First-principles data

- ScNi<sub>2</sub>Si<sub>3</sub> (I4/mmm): r2SCAN shear modulus 84 GPa, Young's modulus (Y) 212 GPa
- WAl (P4/nmm): r2SCAN density 11.41 g/cc, energy relative to competing phases 27 meV atom⁻¹, E<sub>coh</sub> per atom 5.90 eV atom⁻¹, D(E<sub>F</sub>) 0.40 per eV per atom
- Ag<sub>2</sub>HgSnSe<sub>2</sub>S<sub>2</sub> (C2): G0W0 from r2SCAN (with r2SCAN's spin-orbit coupling added) calculated lowest direct G₀W₀ quasiparticle gap including SOC 0.51 eV, calculated energy difference between the lowest direct and fundamental quasiparticle gaps (G₀W₀ including spin–orbit coupling) 0.00 eV
- Ca5La (P-6m2): derived from the RPA on formation and cohesion (on r2SCAN's orbitals) RPA formation energy of the compound per Ca atom 0.04 eV
- V<sub>8</sub>O (I4/mmm): r2SCAN magnetic moment 0.00 μB/atom
- RbSrBr<sub>3</sub> (Imma): r2SCAN+rVV10 cell volume per atom 38.7 Å^3/atom
- V<sub>3</sub>GaC (Cmcm): r2SCAN bulk modulus B<sub>0</sub> 195 GPa
- ordered AuI<sub>1.5</sub>Cl<sub>0.5</sub> (P-1): r2SCAN+rVV10 bulk modulus B<sub>0</sub> 14 GPa